{"compound": "LiNbO3-type zinc metagermanate(01-15) slab", "method": "DFT (r2SCAN)", "surface formation energy [J/m^2]": 1.2}
{"compound": "CdBe4Te5", "space_group": "P21", "system": "(10-1) surface", "method": "r²SCAN+rVV10", "surface formation energy [J/m^2]": 0.5}